## hydroxylated α-cristobalite SiO₂(101) (single silanols, 4.9 OH/nm²), reaction O-AlH2(NMe3)* + NH3 → O-AlH(NH2)(NMe3)* + H2 (co-reactant's ligand exchange; following O-H* + AlH3(NMe3) → O-AlH2(NMe3)* + H2; the grafted Al is bonded to one O of the surface), simulation cell of area 1.63 nm²
transition-state theory on rev-vdW-DF2//r2SCAN+rVV10 results
remark: r2SCAN+rVV10 missed its lab check on barriers; a barrierless path may exist
decadic logarithm of the rate of passage over the barrier (s⁻¹ per empty site) starting from gas at 1 Torr and 100 °C: 3.9
decadic logarithm of the rate of passage over the barrier (s⁻¹ per empty site) starting from gas at 1 Torr and 200 °C: 3.3
decadic logarithm of the rate of passage over the barrier (s⁻¹ per empty site) starting from gas at 1 Torr and 300 °C: 2.9
decadic logarithm of the rate of passage over the barrier (s⁻¹ per empty site) starting from gas at 1 Torr and 400 °C: 2.7
common logarithm of the rate coefficient in s⁻¹ for reaction from the adsorbed state at T = 100 °C: 6.3
common logarithm of the rate coefficient in s⁻¹ for reaction from the adsorbed state at T = 200 °C: 7.5